DFT results

ordered NaIn$_{0.5}$Al$_{0.5}$S$_{2}$ (I$\bar{4}$, #82), lattice fixed to that of Na$_{2}$InAlSe$_{4}$ | PET-OMat-S (machine-learned potential) | single-crystal elastic constant C44: 19.69 GPa | Poisson's ratio (Hill): 0.186 | isotropic aggregate V$_{P}$: 4.006 km/s | S-wave velocity of the polycrystalline material: 2.488 km/s | Debye temperature derived from elastic moduli: 264.5 K